Computed values

Li2SnSSe2 (Imm2) by hybrid DFT (HSE06) → formation enthalpy -0.93 eV/atom
RbLiGeF6 (P312) by SOGGA11 → one-third of the trace of the high-frequency dielectric tensor 1.831, polarization-averaged long-wavelength refractive index 1.353, birefringence n∥ − n⊥ relative to the optic axis -0.004